Within MS-B86bl, orthorhombic ordered HfSi₀.₇₅Ge₀.₂₅ in Pmm2 is found to have a density of states within about 0.2 eV of the Fermi level of 0.329 states/eV per atom.

Ga2SbTe4 in I4/m was studied in SCAN, where its density of states within about 0.2 eV of the Fermi level equals 0.710 states/eV per atom.

Within PBEsol, rhombohedral AgCu in R3̄m is found to have a density of states within about 0.2 eV of the Fermi level of 0.286 states/eV per atom, a mean Fermi velocity of 12.13 10⁵ m/s, a shear modulus (Hill average) of 43.46 GPa, a Young's modulus (Hill average) of 118.0 GPa, an elastic constant C11 of 212.7 GPa and an elastic constant C12 of 109.4 GPa.

cubic Ir₇Ga in Fm3̄m was studied in PBEsol, where its density of states within about 0.2 eV of the Fermi level equals 0.916 states/eV per atom, its shear modulus (Hill average) equals 185.9 GPa, its Young's modulus (Hill average) equals 473.8 GPa, its elastic constant C11 equals 534.9 GPa, its elastic constant C12 equals 256.8 GPa and its elastic constant C44 equals 225.8 GPa.